SevenNet-0 (machine-learned potential) gives RbMnC3N3 (Fm-3m) a compression modulus of 59 GPa. DFT-PBEsol gives Zn4GeSTe4 (I4mm) a density of 6.339 g/cc, a nearest-neighbor distance averaged over all atoms of 2.607 Å, an a of 3.881 Å, a unit-cell edge length c of 30.49 Å and an average distance from the Zn site to its 6 nearest neighbors of 2.881 Å. DFT-HSE06 gives TaCoSi (Pnma) a calculated bandgap of 0.0 eV. DFT-PBEsol gives Mg3GaSn4 (Pmmm) a mean atomic volume of 23 Å3/atom. BLYP predicts that Ba4CuAgSb2O8 (I4/mmm) has an electronic DOS in a window of about ±0.4 eV centered on the Fermi energy of 0.335 states/eV per atom. DFT-r2SCAN gives Pt6Mn5Fe (C2/m) (remark: not the ground state) an electronic DOS in a window of about ±0.4 eV centered on the Fermi energy of 0.465 states/eV per atom, a spin polarisation near the Fermi level of -22.26 % and a maximum local spin moment of 4.103 μ_B. DFT (LDA) predicts that MnAu6Ag2 (C2/m) ((100) in-plane biaxial strain of +1.2%) has a net magnetic moment μ of 0.5 μB/atom. PET-MAD-S 1.6 (machine-learned potential) predicts that Ca2Pd3O5 (Cmmm) (at a pressure of 15 GPa) has a mean atomic volume of 11 Å3/atom. DFT-r2SCAN predicts that ScSnN (P-6m2) has a mean atomic volume of 18 Å3/atom. TASK predicts that IrCu4 (Immm) (constrained to the IrNi4 lattice) has an electronic DOS in a window of about ±0.2 eV centered on the Fermi energy of 0.592 states/eV per atom. rMS-RPBEl predicts that Cs2ScAlC4O12 (P-1) has a heat of formation of -1.9 eV per atom. DFT-PBEsol gives KTlC2O6 (R-3) a mean atomic volume of 14 Å3/atom.